Relaxed structures from a DFT study of interstitial Mo in Ge4Se3S (P-1)

They can include metastable forms and reference structures, such as a clean host or a free molecule. Learned potentials proposed many of the starting structures, and made any amorphous part.

A periodic cell (Ge32MoS8Se24, charge +1, net moment 1 μB), relaxed in HSE06:
65
Lattice="-11.7588 0.0165 -0.0215 3.5389 -2.9523 -10.8487 -3.7098 -11.5476 0.0072" pbc="T T T"
Ge -4.731 -4.659 -9.652
Ge -7.085 -7.603 -9.581
Ge -11.676 -13.524 -9.523
Ge -5.789 -13.496 -9.518
Ge -1.128 -7.682 -9.536
Ge -3.384 -10.629 -9.397
Ge -9.26 -10.508 -9.384
Ge 1.145 -4.803 -9.38
Se -8.338 -13.699 -9.302
Se -3.626 -8.046 -9.262
Se -1.416 -5.153 -9.296
Se -7.268 -5.087 -9.307
Se -2.449 -13.804 -9.243
Se -5.877 -10.981 -9.205
Se 0.006 -11.01 -9.201
Se -9.522 -7.954 -9.134
S -2.923 -10.943 -7.059
S -4.775 -4.93 -7.145
S -8.794 -10.909 -7.038
Se -0.718 -8.15 -7.043
Se -6.526 -8.033 -7.044
Ge -4.152 -7.348 -6.977
S 1.014 -5.072 -6.953
Se -7.496 -2.285 -7.024
Se -1.6 -2.315 -7.013
Ge -8.726 -13.338 -6.784
Ge -12.294 -10.61 -6.764
Ge -1.437 -4.887 -6.821
Ge -7.181 -4.807 -6.759
Ge -2.843 -13.352 -6.748
Ge -6.421 -10.577 -6.725
Ge -10.112 -7.405 -6.651
Mo -3.265 -5.655 -5.361
Ge -2.994 -1.229 -4.287
Ge -10.147 -9.771 -4.155
Ge -7.793 -6.999 -4.238
Ge -8.963 -1.208 -4.176
Ge -4.256 -9.71 -4.106
Ge -11.335 -3.986 -4.091
Ge -5.548 -3.953 -4.072
Se -10.15 -12.314 -3.881
Se -4.216 -12.261 -3.862
Ge -1.822 -7.027 -3.85
S -7.75 -9.411 -3.831
Se -5.254 -6.437 -3.775
S -3.146 -3.696 -3.824
S -8.968 -3.605 -3.799
S -1.845 -9.352 -3.706
Se -11.161 -6.541 -3.749
Se -3.519 -0.765 -1.755
Se -8.201 -6.513 -1.693
Se -10.624 -9.433 -1.644
Se -4.795 -9.398 -1.64
Se -11.891 -3.564 -1.624
Se -6.034 -3.556 -1.593
Se -9.417 -0.709 -1.64
Ge -7.326 -9.779 -1.468
Se -2.365 -6.515 -1.46
Ge -8.522 -3.98 -1.44
Ge -2.611 -3.984 -1.384
Ge -6.038 -1.023 -1.394
Ge -13.149 -9.738 -1.34
Ge -0.192 -1.03 -1.348
Ge -10.648 -6.934 -1.246
Ge -4.86 -6.893 -1.238

A periodic cell (Ge32MoS8Se24, charge +3, net moment 1 μB), relaxed in HSE06:
65
Lattice="-11.7588 0.0165 -0.0215 3.5389 -2.9523 -10.8487 -3.7098 -11.5476 0.0072" pbc="T T T"
Ge -4.899 -4.501 -10.255
Ge -6.064 -13.486 -9.451
Ge -11.861 -13.341 -9.546
Ge -3.496 -10.551 -9.52
Ge -1.034 -7.654 -9.504
Ge -9.318 -10.628 -9.406
Ge -6.874 -7.507 -9.414
Ge 1.474 -4.792 -9.365
Se -2.585 -13.813 -9.263
Se -0.127 -10.83 -9.255
Se -3.549 -8.017 -9.279
Se -6.024 -10.914 -9.24
Se -9.378 -8.059 -9.191
Se -1.054 -5.134 -9.21
Se -8.572 -13.916 -8.944
Se -6.96 -4.967 -8.916
S -3.088 -10.901 -7.157
S -3.948 -5.242 -7.127
Se -6.456 -7.975 -6.987
Se -0.653 -7.98 -7.001
Se -1.821 -2.218 -7.008
Se -7.761 -2.005 -7
S -8.779 -10.891 -6.935
S -9.949 -5.222 -6.904
Ge -3.042 -13.298 -6.833
Ge -0.72 -10.495 -6.809
Ge -3.944 -7.614 -6.766
Mo -5.791 -3.736 -6.829
Ge -6.366 -10.507 -6.747
Ge -9.887 -7.659 -6.721
Ge -1.644 -4.756 -6.726
Ge -8.915 -12.943 -5.923
Ge -7.936 -4.804 -5.874
Ge -12.677 -12.791 -4.857
Ge -5.111 -4.223 -4.359
Ge -4.363 -9.76 -4.154
Ge -10.309 -9.489 -4.178
Ge -1.998 -7.041 -4.165
Ge 0.317 -4.073 -4.234
Ge -3.047 -1.268 -4.157
Ge -7.745 -6.866 -4.084
S -8.97 -3.612 -4.062
Se -10.269 -12.108 -3.984
Se -4.336 -12.34 -3.882
S -7.882 -9.18 -3.873
S -1.987 -9.433 -3.768
Se -11.239 -6.563 -3.847
Se -5.252 -6.614 -3.818
S -2.908 -3.641 -3.823
Se -5.889 -3.604 -2.054
Se -3.59 -0.643 -1.781
Se -10.788 -9.386 -1.658
Se -8.33 -6.417 -1.709
Se -11.729 -3.638 -1.714
Se -9.511 -0.69 -1.706
Se -4.893 -9.395 -1.643
Se -2.386 -6.526 -1.627
Ge -8.381 -3.901 -1.635
Ge -7.421 -9.632 -1.462
Ge -6.026 -1.122 -1.519
Ge -13.327 -9.708 -1.419
Ge -2.469 -4.022 -1.354
Ge -10.873 -6.844 -1.34
Ge -0.214 -1.134 -1.348
Ge -4.87 -6.877 -1.214

A periodic cell (Ge32MoS8Se24, charge +4, net moment 2 μB), relaxed in DD-RSH-CAM:
65
Lattice="-11.7588 0.0165 -0.0215 3.5389 -2.9523 -10.8487 -3.7098 -11.5476 0.0072" pbc="T T T"
Ge -4.896 -4.503 -10.281
Ge -11.855 -13.358 -9.598
Ge -6.055 -13.481 -9.466
Ge -3.492 -10.551 -9.534
Ge -1.039 -7.658 -9.52
Ge -9.305 -10.643 -9.427
Ge -6.888 -7.511 -9.432
Ge 1.488 -4.805 -9.365
Se -2.573 -13.824 -9.268
Se -0.113 -10.856 -9.262
Se -3.561 -8.013 -9.305
Se -6.019 -10.911 -9.243
Se -9.388 -8.064 -9.206
Se -1.049 -5.137 -9.22
Se -8.575 -13.908 -8.967
Se -6.961 -4.959 -8.935
S -3.089 -10.888 -7.158
S -3.939 -5.234 -7.189
Se -6.469 -7.968 -6.996
Se -0.668 -7.99 -7.003
Se -1.806 -2.215 -7.013
Se -7.733 -2.072 -7.009
S -8.765 -10.881 -6.936
S -9.977 -5.245 -6.896
Mo -5.799 -3.719 -6.862
Ge -3.031 -13.284 -6.833
Ge -0.723 -10.504 -6.81
Ge -3.955 -7.619 -6.784
Ge -6.362 -10.499 -6.741
Ge -9.899 -7.683 -6.726
Ge -1.631 -4.754 -6.727
Ge -8.825 -12.896 -5.847
Ge -7.991 -4.863 -5.804
Ge -12.66 -12.782 -4.85
Ge -5.138 -4.197 -4.302
Ge -4.351 -9.749 -4.177
Ge -10.329 -9.465 -4.184
Ge -1.988 -7.05 -4.189
Ge 0.313 -4.076 -4.229
Ge -3.028 -1.279 -4.135
Se -10.264 -12.098 -3.969
Ge -7.739 -6.867 -4.048
S -8.981 -3.603 -4.036
Se -4.332 -12.336 -3.902
S -7.894 -9.164 -3.882
S -1.976 -9.443 -3.786
Se -11.234 -6.568 -3.835
Se -5.259 -6.597 -3.816
S -2.923 -3.638 -3.828
Se -5.905 -3.588 -2.012
Se -3.584 -0.629 -1.789
Se -10.791 -9.388 -1.65
Se -4.891 -9.393 -1.656
Se -8.339 -6.422 -1.693
Se -11.738 -3.635 -1.709
Se -9.513 -0.694 -1.735
Se -2.381 -6.531 -1.638
Ge -8.404 -3.901 -1.588
Ge -7.418 -9.612 -1.456
Ge -6.028 -1.095 -1.489
Ge -13.331 -9.709 -1.427
Ge -10.892 -6.849 -1.315
Ge -2.475 -4.034 -1.323
Ge -0.218 -1.127 -1.345
Ge -4.856 -6.881 -1.177

A periodic cell (Ge32MoS8Se24, charge +3, net moment 3 μB), relaxed in DD-RSH-CAM:
65
Lattice="-11.7588 0.0165 -0.0215 3.5389 -2.9523 -10.8487 -3.7098 -11.5476 0.0072" pbc="T T T"
Ge -4.887 -4.502 -10.397
Ge -11.875 -13.36 -9.6
Ge -5.999 -13.468 -9.486
Ge -3.483 -10.559 -9.53
Ge -1.051 -7.674 -9.535
Ge -6.871 -7.55 -9.455
Ge -9.298 -10.618 -9.408
Ge 1.445 -4.818 -9.397
Se -2.589 -13.829 -9.269
Se -0.103 -10.86 -9.25
Se -3.563 -8.034 -9.264
Se -6.01 -10.903 -9.243
Se -9.384 -8.05 -9.206
Se -1.076 -5.147 -9.238
Se -8.534 -13.878 -9.117
Se -6.949 -4.987 -9.053
S -3.065 -10.909 -7.151
S -3.893 -5.245 -7.167
Mo -5.734 -3.673 -7.094
Se -0.68 -8.01 -7.015
Se -6.47 -7.929 -6.995
S -10.061 -5.225 -6.951
Se -1.815 -2.219 -7.017
Se -7.754 -2.104 -7.022
S -8.767 -10.809 -6.927
Ge -3.031 -13.298 -6.821
Ge -0.701 -10.528 -6.798
Ge -6.362 -10.456 -6.741
Ge -9.923 -7.651 -6.72
Ge -3.954 -7.606 -6.742
Ge -1.603 -4.756 -6.722
Ge -8.765 -12.875 -5.897
Ge -8.013 -4.806 -5.931
Ge -12.628 -12.829 -4.786
Ge -10.295 -9.564 -4.17
Ge -2.012 -7.012 -4.169
Ge -5.243 -4.103 -4.2
Ge 0.338 -4.066 -4.197
Ge -4.373 -9.721 -4.146
Ge -7.813 -6.911 -4.087
Ge -3.027 -1.269 -4.09
S -8.936 -3.643 -4.01
Se -4.324 -12.31 -3.893
Se -10.213 -12.194 -3.949
S -1.997 -9.406 -3.784
S -7.887 -9.25 -3.838
Se -11.251 -6.562 -3.837
Se -5.312 -6.57 -3.821
S -2.94 -3.622 -3.793
Se -5.898 -3.609 -1.784
Se -9.505 -0.671 -1.802
Se -8.336 -6.46 -1.665
Se -11.735 -3.627 -1.683
Se -3.561 -0.656 -1.721
Se -10.796 -9.389 -1.649
Se -4.899 -9.39 -1.632
Se -2.409 -6.505 -1.639
Ge -8.392 -3.95 -1.52
Ge -13.333 -9.688 -1.435
Ge -7.427 -9.636 -1.431
Ge -6.002 -1.12 -1.404
Ge -0.206 -1.116 -1.351
Ge -10.879 -6.849 -1.318
Ge -2.483 -4.001 -1.334
Ge -4.898 -6.864 -1.24

A periodic cell (Ge32MoS8Se24, charge +2, net moment 2 μB), relaxed in DD-RSH-CAM:
65
Lattice="-11.7588 0.0165 -0.0215 3.5389 -2.9523 -10.8487 -3.7098 -11.5476 0.0072" pbc="T T T"
Ge -4.857 -4.499 -10.359
Ge -11.913 -13.42 -9.594
Ge -5.997 -13.452 -9.491
Ge -3.46 -10.555 -9.532
Ge -1.042 -7.683 -9.531
Ge -9.274 -10.632 -9.405
Ge -6.856 -7.525 -9.447
Ge 1.383 -4.79 -9.448
Se -2.642 -13.796 -9.278
Se -5.987 -10.888 -9.251
Se -3.548 -8.027 -9.257
Se -0.073 -10.91 -9.232
Se -9.365 -8.055 -9.203
Se -1.12 -5.159 -9.244
Se -8.538 -13.844 -9.135
Se -6.926 -4.969 -9.02
S -3.043 -10.915 -7.149
S -3.888 -5.215 -7.134
Mo -5.64 -3.576 -7.056
Se -0.647 -8.017 -7.015
Se -6.455 -7.94 -6.986
S -10.11 -5.194 -7.024
Se -7.866 -2.197 -7.006
Se -1.85 -2.212 -7.014
S -8.734 -10.846 -6.933
Ge -3.054 -13.311 -6.806
Ge -0.678 -10.541 -6.787
Ge -6.328 -10.464 -6.741
Ge -9.896 -7.599 -6.721
Ge -3.944 -7.576 -6.732
Ge -1.596 -4.748 -6.707
Ge -8.028 -4.614 -6.108
Ge -8.697 -12.933 -5.958
Ge -12.629 -12.797 -4.699
Ge -5.206 -4.128 -4.295
Ge -10.222 -9.613 -4.187
Ge -7.826 -6.951 -4.159
Ge -1.995 -6.984 -4.157
Ge 0.367 -4.04 -4.189
Ge -4.343 -9.734 -4.137
Ge -2.987 -1.235 -4.102
Se -10.178 -12.231 -3.986
S -8.926 -3.629 -3.994
Se -4.244 -12.315 -3.876
Se -5.29 -6.59 -3.852
S -1.973 -9.384 -3.779
S -7.837 -9.323 -3.811
Se -11.23 -6.546 -3.849
S -2.928 -3.614 -3.82
Se -5.881 -3.634 -1.856
Se -9.455 -0.671 -1.786
Se -10.763 -9.389 -1.67
Se -8.297 -6.488 -1.667
Se -11.736 -3.621 -1.673
Se -3.54 -0.697 -1.686
Se -4.879 -9.395 -1.626
Se -2.396 -6.494 -1.633
Ge -8.364 -3.984 -1.525
Ge -13.294 -9.68 -1.438
Ge -7.407 -9.676 -1.416
Ge -2.492 -3.98 -1.362
Ge -5.988 -1.153 -1.428
Ge -4.895 -6.856 -1.288
Ge -10.826 -6.848 -1.334
Ge -0.162 -1.112 -1.346

A periodic cell (Ge32MoS8Se24, charge +1, net moment 3 μB), relaxed in DD-RSH-CAM with forces of up to 0.11 eV/Å left:
65
Lattice="-11.7588 0.0165 -0.0215 3.5389 -2.9523 -10.8487 -3.7098 -11.5476 0.0072" pbc="T T T"
Ge -5.822 -13.483 -9.562
Ge -11.673 -13.507 -9.546
Ge -1.148 -7.732 -9.54
Ge -7.045 -7.61 -9.512
Ge 1.184 -4.823 -9.451
Ge -4.697 -4.699 -9.504
Ge -3.392 -10.621 -9.427
Ge -9.268 -10.498 -9.381
Se -1.394 -5.175 -9.368
Se -2.444 -13.826 -9.281
Se -8.364 -13.694 -9.341
Se -7.255 -5.087 -9.275
Se -5.893 -10.975 -9.182
Se -0.017 -10.985 -9.222
Se -3.614 -8.08 -9.135
Se -9.508 -7.942 -9.118
S -2.918 -11.007 -7.074
S -4.751 -4.72 -7.071
S -8.864 -10.891 -7.043
Se -0.736 -8.125 -7.029
Se -6.492 -8.022 -6.974
S 1.056 -5.063 -6.995
Se -1.597 -2.351 -7.037
Se -7.524 -2.26 -7.027
Ge -1.349 -4.835 -6.926
Ge -8.732 -13.374 -6.809
Ge -12.303 -10.624 -6.766
Ge 0.906 -1.855 -6.783
Ge -6.519 -10.551 -6.695
Ge -7.122 -4.776 -6.728
Ge -3.987 -7.904 -6.646
Ge -10.111 -7.407 -6.641
Mo -3.289 -5.633 -5.42
Ge -7.796 -7.005 -4.336
Ge -3.045 -1.173 -4.262
Ge -10.146 -9.766 -4.182
Ge -8.968 -1.206 -4.198
Ge -4.263 -9.703 -4.142
Ge -11.327 -3.968 -4.095
Ge -5.569 -3.899 -4.067
Se -10.15 -12.314 -3.883
Se -4.24 -12.261 -3.889
S -7.753 -9.421 -3.858
Ge -1.824 -6.988 -3.843
Se -5.252 -6.439 -3.839
S -3.143 -3.667 -3.809
S -8.966 -3.598 -3.793
S -1.872 -9.323 -3.739
Se -11.167 -6.528 -3.739
Se -10.64 -9.43 -1.661
Se -8.191 -6.51 -1.716
Se -9.42 -0.694 -1.674
Se -3.525 -0.738 -1.722
Se -4.824 -9.379 -1.648
Se -11.895 -3.555 -1.629
Se -6.03 -3.579 -1.599
Ge -7.354 -9.738 -1.472
Se -2.372 -6.484 -1.46
Ge -13.17 -9.728 -1.357
Ge -8.53 -3.994 -1.42
Ge -2.619 -3.949 -1.368
Ge -6.05 -1.019 -1.385
Ge -0.188 -1.019 -1.37
Ge -4.877 -6.876 -1.257
Ge -10.631 -6.93 -1.22

A periodic cell (Ge32MoS8Se24), relaxed in DD-RSH-CAM with forces of up to 0.20 eV/Å left:
65
Lattice="-11.7588 0.0165 -0.0215 3.5389 -2.9523 -10.8487 -3.7098 -11.5476 0.0072" pbc="T T T"
Ge -1.079 -7.731 -9.568
Ge -7.05 -7.547 -9.578
Ge -11.685 -13.506 -9.531
Ge -5.829 -13.48 -9.529
Ge -3.37 -10.696 -9.388
Ge -9.251 -10.466 -9.376
Ge 1.174 -4.836 -9.369
Ge -4.72 -4.641 -9.402
Se -8.376 -13.639 -9.323
Se -1.386 -5.191 -9.33
Se -2.457 -13.822 -9.241
Se -5.883 -10.97 -9.185
Se -0.005 -10.982 -9.235
Se -3.563 -8.129 -9.208
Se -9.506 -7.89 -9.183
Se -7.258 -5.036 -9.249
Se -0.658 -8.179 -7.062
S -2.908 -10.982 -7.042
S -8.867 -10.778 -7.049
Se -6.451 -8.001 -7.045
S -4.772 -4.488 -6.973
Se -1.637 -2.374 -7.014
Se -7.547 -2.213 -7.011
Ge -4.004 -7.471 -6.894
S 1.007 -5.104 -6.947
Ge -12.258 -10.645 -6.772
Ge -1.473 -4.97 -6.85
Ge -5.016 -1.834 -6.779
Ge -6.519 -10.535 -6.712
Ge -10.053 -7.43 -6.679
Ge -7.137 -4.713 -6.677
Ge 0.847 -1.848 -6.738
Mo -3.333 -5.729 -5.409
Ge -7.804 -6.996 -4.268
Ge -3.014 -1.269 -4.341
Ge -10.165 -9.768 -4.168
Ge -4.237 -9.712 -4.161
Ge -8.978 -1.193 -4.177
Ge -11.334 -3.988 -4.101
Ge -5.519 -3.998 -4.087
Se -10.158 -12.309 -3.863
Se -4.22 -12.276 -3.881
S -7.769 -9.411 -3.851
Ge -1.84 -7.012 -3.933
S -3.153 -3.732 -3.861
Se -11.152 -6.552 -3.763
Se -5.27 -6.481 -3.793
S -8.977 -3.596 -3.801
S -1.834 -9.359 -3.739
Se -3.533 -0.761 -1.768
Se -4.802 -9.44 -1.667
Se -8.212 -6.499 -1.703
Se -10.644 -9.428 -1.644
Se -11.885 -3.588 -1.619
Se -6.039 -3.58 -1.58
Se -9.427 -0.713 -1.647
Ge -7.34 -9.784 -1.481
Se -2.365 -6.521 -1.484
Ge -13.18 -9.736 -1.369
Ge -8.529 -3.968 -1.431
Ge -2.613 -4 -1.404
Ge -6.04 -1.043 -1.364
Ge -0.201 -1.048 -1.359
Ge -10.662 -6.921 -1.249
Ge -4.849 -6.931 -1.243

A periodic cell (Ge32MoS8Se24, charge -1, net moment 1 μB), relaxed in DD-RSH-CAM with forces of up to 0.13 eV/Å left:
65
Lattice="-11.7588 0.0165 -0.0215 3.5389 -2.9523 -10.8487 -3.7098 -11.5476 0.0072" pbc="T T T"
Ge -1.123 -7.723 -9.573
Ge -11.731 -13.446 -9.524
Ge -5.959 -13.442 -9.482
Ge -7.002 -7.557 -9.464
Ge -3.47 -10.593 -9.421
Ge -9.332 -10.472 -9.386
Ge 1.272 -4.828 -9.419
Se -1.284 -5.187 -9.286
Ge -4.554 -4.758 -9.292
Se -2.485 -13.797 -9.247
Se -0.079 -10.914 -9.17
Se -3.628 -8.058 -9.205
Se -5.99 -10.944 -9.093
Se -9.497 -7.942 -9.135
Se -7.061 -5.036 -9.065
Se -8.373 -13.784 -8.83
S -2.979 -10.949 -7.06
S -8.92 -10.832 -6.951
Se -0.747 -8.005 -7.042
Se -6.599 -7.852 -6.955
S -3.967 -5.267 -6.985
S 1.266 -5.034 -7.032
Se -1.485 -2.401 -7.031
Se -7.662 -2.208 -6.961
Ge -2.72 -13.35 -6.726
Ge -0.626 -10.528 -6.679
Ge -4.052 -7.667 -6.667
Ge -1.256 -4.997 -6.707
Ge -6.556 -10.452 -6.631
Ge -10.057 -7.347 -6.633
Ge -7.616 -4.784 -6.54
Ge -8.998 -13.161 -6.397
Ge -5.394 -4.332 -5.258
Ge -6.329 -12.719 -5.081
Ge -8.987 -1.166 -4.156
Ge -10.24 -9.703 -4.112
Ge -4.318 -9.694 -4.119
Ge -7.918 -6.945 -4.111
Mo -4.577 -2.278 -4.106
Ge -2.18 -6.707 -4.013
Ge 0.29 -3.834 -4.005
Se -4.188 -12.249 -3.878
Se -5.401 -6.527 -3.904
S -7.864 -9.365 -3.804
S -1.996 -9.268 -3.778
Se -11.384 -6.373 -3.819
S -8.928 -3.546 -3.849
S -2.654 -3.876 -3.739
Se -10.231 -12.209 -3.577
Se -5.759 -3.465 -1.963
Se -3.636 -0.838 -1.893
Se -4.915 -9.362 -1.636
Se -10.804 -9.273 -1.624
Se -8.33 -6.418 -1.623
Ge -8.306 -3.829 -1.568
Se -9.464 -0.631 -1.645
Ge -7.424 -9.87 -1.485
Ge -13.35 -9.622 -1.479
Se -2.449 -6.533 -1.478
Se -11.696 -3.567 -1.516
Ge -2.542 -3.93 -1.434
Ge -4.969 -6.794 -1.339
Ge -10.848 -6.733 -1.335
Ge -0.188 -1.065 -1.298
Ge -5.967 -1.149 -1.012

A periodic cell (Ge32MoS8Se24, charge -2), relaxed in DD-RSH-CAM with forces of up to 0.16 eV/Å left:
65
Lattice="-11.7588 0.0165 -0.0215 3.5389 -2.9523 -10.8487 -3.7098 -11.5476 0.0072" pbc="T T T"
Ge -1.132 -7.741 -9.556
Ge -5.912 -13.478 -9.461
Ge -11.681 -13.404 -9.49
Ge -3.454 -10.612 -9.406
Ge -6.999 -7.458 -9.434
Ge 1.292 -4.828 -9.404
Ge -9.277 -10.448 -9.338
Se -1.27 -5.204 -9.298
Ge -4.56 -4.715 -9.321
Se -2.452 -13.796 -9.247
Se -0.036 -10.853 -9.194
Se -3.643 -8.08 -9.193
Se -9.491 -7.908 -9.129
Se -7.089 -4.922 -9.142
Se -5.936 -11.004 -9.029
Se -8.349 -13.765 -8.825
S -2.927 -10.97 -7.055
Se -0.752 -8.014 -7.03
S -3.947 -5.233 -7.018
S 1.269 -5.018 -7.021
Se -1.461 -2.448 -7.038
Se -7.674 -2.142 -6.969
S -8.853 -10.826 -6.921
Se -6.662 -7.531 -6.919
Ge -2.696 -13.371 -6.723
Ge -12.326 -10.542 -6.722
Ge -4.128 -7.611 -6.674
Ge -1.238 -5.018 -6.721
Ge -10.061 -7.339 -6.637
Ge -7.543 -5.065 -6.607
Ge -6.455 -10.465 -6.527
Ge -9.058 -13.145 -6.386
Ge -5.425 -4.334 -5.305
Ge -6.42 -12.688 -5.192
Ge -10.223 -9.721 -4.139
Ge -4.304 -9.708 -4.118
Ge -7.896 -6.963 -4.1
Mo -4.595 -2.318 -4.127
Ge -9.015 -1.165 -4.146
Ge -2.199 -6.675 -4.02
Ge 0.275 -3.829 -3.992
Se -4.248 -12.272 -3.904
Se -5.399 -6.524 -3.869
S -7.84 -9.384 -3.81
S -1.982 -9.281 -3.782
Se -11.396 -6.369 -3.814
S -8.965 -3.534 -3.815
S -2.692 -3.911 -3.723
Se -10.24 -12.228 -3.596
Se -5.801 -3.477 -1.953
Se -3.657 -0.863 -1.912
Se -4.909 -9.39 -1.627
Se -10.801 -9.288 -1.642
Se -8.338 -6.424 -1.629
Se -9.485 -0.637 -1.646
Ge -7.419 -9.897 -1.487
Ge -13.352 -9.627 -1.491
Se -2.447 -6.552 -1.476
Ge -8.337 -3.828 -1.54
Se -11.739 -3.573 -1.507
Ge -2.58 -3.957 -1.424
Ge -0.232 -1.063 -1.351
Ge -10.857 -6.755 -1.342
Ge -4.963 -6.824 -1.315
Ge -5.988 -1.152 -1.023

A periodic cell (Ge32MoS8Se24, charge +6), relaxed in DD-RSH-CAM:
65
Lattice="-11.7588 0.0165 -0.0215 3.5389 -2.9523 -10.8487 -3.7098 -11.5476 0.0072" pbc="T T T"
Ge -0.411 -13.327 -10.332
Ge -9.622 -10.156 -10.249
Se -8.405 -13.803 -9.774
Ge -5.803 -13.379 -9.555
Ge -6.975 -7.67 -9.6
Ge -1.127 -7.62 -9.462
Ge -3.463 -10.478 -9.377
Ge -4.515 -4.921 -9.402
Ge 1.41 -4.79 -9.424
Se -2.592 -13.782 -9.265
Se -5.982 -10.88 -9.293
Se -6.998 -5.131 -9.265
Se -9.493 -7.924 -9.242
Se -3.639 -7.924 -9.244
Se -1.129 -5.113 -9.204
Se -0.17 -10.9 -9.125
Mo -9.97 -12.386 -8.659
Se -6.573 -8.035 -7.059
S -9.836 -5.124 -7.065
S -8.795 -11.466 -7.007
S -4.117 -5.06 -7.039
Se -7.274 -2.244 -7
Se -1.849 -2.185 -7.043
S -3.217 -10.834 -6.947
Se -0.651 -7.939 -6.914
Ge -6.311 -10.584 -6.82
Ge -4.08 -7.476 -6.757
Ge -7.456 -4.897 -6.788
Ge -3.037 -13.271 -6.671
Ge -1.734 -4.709 -6.749
Ge -9.841 -7.518 -6.625
Ge -0.875 -10.446 -6.304
Ge -5.43 -1.657 -5.371
Ge -1.81 -7.041 -4.686
Ge -4.331 -9.82 -4.331
Ge -11.251 -3.974 -4.202
Ge -9.078 -1.206 -4.159
Ge -10.181 -9.558 -4.126
Ge -7.885 -6.864 -4.11
S -1.941 -9.474 -4.038
Se -4.388 -12.371 -3.877
Se -11.156 -6.512 -3.919
Ge -5.191 -4.002 -3.914
Ge -3.09 -1.434 -3.93
S -7.825 -9.284 -3.761
Se -5.334 -6.459 -3.757
S -8.87 -3.568 -3.826
S -2.884 -3.743 -3.586
Se -10.34 -12.111 -3.546
Se -10.768 -9.327 -1.686
Se -4.907 -9.313 -1.652
Se -9.481 -0.7 -1.71
Ge -13.282 -9.707 -1.642
Se -2.448 -6.515 -1.557
Se -8.363 -6.426 -1.609
Se -11.759 -3.611 -1.634
Se -5.931 -3.61 -1.59
Se -3.526 -0.7 -1.601
Ge -7.476 -9.679 -1.399
Ge -10.847 -6.822 -1.4
Ge -8.506 -3.885 -1.44
Ge -0.152 -1.141 -1.34
Ge -4.955 -6.78 -1.167
Ge -2.475 -3.962 -1.137
Ge -5.941 -1.151 -1.017

A periodic cell (Ge32MoS8Se24, charge +2, net moment 4 μB), relaxed in DD-RSH-CAM:
65
Lattice="-11.7588 0.0165 -0.0215 3.5389 -2.9523 -10.8487 -3.7098 -11.5476 0.0072" pbc="T T T"
Ge -4.826 -4.543 -10.353
Ge -11.867 -13.41 -9.566
Ge -5.983 -13.46 -9.485
Ge -3.466 -10.563 -9.516
Ge -1.048 -7.68 -9.531
Ge -6.881 -7.552 -9.516
Ge 1.383 -4.799 -9.48
Ge -9.294 -10.615 -9.449
Se -2.603 -13.809 -9.271
Se -3.55 -8.036 -9.262
Se -8.506 -13.884 -9.16
Se -5.986 -10.903 -9.249
Se -0.087 -10.894 -9.247
Se -9.391 -8.049 -9.241
Se -1.121 -5.152 -9.25
Se -6.957 -5.034 -9.132
S -3.88 -5.25 -7.163
S -3.023 -10.924 -7.137
S -8.78 -10.809 -6.999
Se -0.657 -8.022 -7.021
Se -6.486 -7.923 -7.031
S -10.104 -5.195 -7.048
Mo -5.675 -3.628 -7.041
Se -7.795 -2.163 -6.978
Se -1.823 -2.219 -7.004
Ge -3.02 -13.316 -6.795
Ge -0.653 -10.548 -6.784
Ge -6.387 -10.443 -6.754
Ge -9.903 -7.604 -6.758
Ge -3.969 -7.614 -6.736
Ge -1.591 -4.76 -6.724
Ge -8.046 -4.655 -6.059
Ge -8.632 -12.879 -5.904
Ge -12.671 -12.778 -4.595
Ge -5.211 -4.124 -4.273
Ge -10.243 -9.605 -4.177
Ge -7.842 -6.956 -4.157
Ge -1.997 -6.98 -4.165
Ge 0.33 -4.034 -4.185
Ge -4.315 -9.75 -4.137
Ge -2.943 -1.197 -4.074
S -8.969 -3.62 -3.975
Se -10.186 -12.211 -3.948
Se -5.312 -6.578 -3.857
Se -11.241 -6.534 -3.85
Se -4.175 -12.31 -3.84
S -1.949 -9.375 -3.775
S -7.846 -9.332 -3.825
S -2.933 -3.591 -3.808
Se -5.899 -3.615 -1.862
Se -9.424 -0.672 -1.776
Se -10.756 -9.382 -1.662
Se -8.306 -6.472 -1.679
Se -11.751 -3.624 -1.679
Se -3.528 -0.688 -1.658
Se -4.875 -9.388 -1.631
Se -2.414 -6.506 -1.641
Ge -8.384 -3.97 -1.515
Ge -13.278 -9.681 -1.428
Ge -7.403 -9.666 -1.423
Ge -2.505 -3.991 -1.358
Ge -5.992 -1.12 -1.413
Ge -4.91 -6.855 -1.281
Ge -10.831 -6.842 -1.329
Ge -0.127 -1.117 -1.311
